Computed values

At the PBE level, CuNiCo$_{10}$ [P3m1, no. 156] shows a total magnetic moment per atom of 1.42 μ_B/atom.
According to vdW-DF-C09, CrBr3 [R-3] (-1.5% biaxial strain in the (0001) plane, other dimensions held) has a total magnetic moment per atom of 0.75 μ_B/atom. Experimentally, unstrained CrBr3 (R-3) has a saturation moment per atom of 0.75 μB (extrapolated to 0 K).
According to PBE, Fe3Si [Fm-3m] has a total magnetic moment per atom of 1.25 μ_B/atom. Experimentally, it has a saturation moment per atom of 1.21 μB (D0_3 (AlFe3 type), 6.5 K).
According to PBE+U, NiSnO3 [R-3] has a total magnetic moment per atom of 0.00 μ_B/atom.